Formula & Symmetry & Case & Functional & Result \\
\hline
trigonal HgZnSTe & P3m1 & biaxial ε$_{∥}$ = -0.75%, (0001) plane & revPBE & total energy per atom referenced to zero strain 0.571 meV/atom; mean in-plane stress (negative in compression) -0.586 GPa \\
hexagonal NbSSe & P$\bar{6}$m2 & biaxial ε$_{∥}$ = +0.75%, (0001) plane & PBE+D3(BJ) & total energy per atom referenced to zero strain 1.233 meV/atom; mean in-plane stress (negative in compression) 1.568 GPa \\
tin disulfide & - & 2D sheet, uniaxial strain of +0.8% parallel to the shortest primitive vector & PBE & total energy per atom referenced to zero strain 0.388 meV/atom; σ$_{2D}$ (uniaxial, tensile positive) 0.499 N/m \\
monoclinic Au$_{7}$Cu & C2/m & biaxial ε$_{∥}$ = +3%, (100) plane & EAM (force field) & total energy per atom referenced to zero strain 12.27 meV/atom; mean in-plane stress (negative in compression) 4.344 GPa \\
monoclinic GeSiN$_{2}$O & Cm & under biaxial strain of -3.6% in the (001) plane, other dimensions fixed & SCAN & total energy per atom referenced to zero strain 34.59 meV/atom; mean in-plane stress (negative in compression) -12.18 GPa \\
InGa2P2As & Imm2 & -1.2% uniaxial strain along [100] & PBE & total energy per atom referenced to zero strain 1.145 meV/atom; axial stress under uniaxial loading (tensile positive) -1.294 GPa \\
NbW & Cmmm & +1.5% uniaxial strain along [010] & PET-OMat-S (machine-learned potential) & total energy per atom referenced to zero strain 1.768 meV/atom; axial stress under uniaxial loading (tensile positive) 2.266 GPa \\
rhombohedral In$_{2}$Ga$_{2}$P$_{3}$As & R3m & uniaxially strained by +3% along [0001], zero transverse strain & PET-OMat-S (machine-learned potential) & total energy per atom referenced to zero strain 8.365 meV/atom; axial stress under uniaxial loading (tensile positive) 3.579 GPa \\
BaSrTi2O6 & R3m & -2% biaxial strain in the (0001) plane & PET-OMAD-S (machine-learned potential) & total energy per atom referenced to zero strain 11.01 meV/atom; mean in-plane stress (negative in compression) -7.407 GPa \\
orthorhombic antimony sulfoiodide & Pnma & under biaxial strain of +2% in the (001) plane, other dimensions fixed & PBE+D3(BJ) & total energy per atom referenced to zero strain 3.898 meV/atom; mean in-plane stress (negative in compression) 1.052 GPa \\
hexagonal zinc sulfide & P6$_{3}$mc & biaxial ε$_{∥}$ = -0.8%, (0001) plane & r2SCAN & total energy per atom referenced to zero strain 1.319 meV/atom; mean in-plane stress (negative in compression) -1.264 GPa \\
Y2Sc5InN8 & Cmmm & +0.75% shear strain between [010] and [001] & PBEsol & total energy per atom referenced to zero strain 0.298 meV/atom; shear stress τ 1.042 GPa \\